Q: What does r2SCAN meta-GGA give for PbOsF₆ in P-1?
A: The site-averaged Os spin moment (incl. induced contributions) is 2 μB.

Task: estimate the r2SCAN meta-GGA result for MgCoIn2 in Cmcm.
Answer: site-averaged Co spin moment (incl. induced contributions) 0.98 μB

Task: estimate the r²SCAN+rVV10 result for GdSbAt₆ in C2.
Answer: site-averaged Gd spin moment (incl. induced contributions) 7 μB

Task: estimate the r2SCAN meta-GGA result for FeCoGaAl in I-4m2.
Answer: site-averaged Fe spin moment (incl. induced contributions) 1.97 μB and site-averaged Co spin moment (incl. induced contributions) 0.57 μB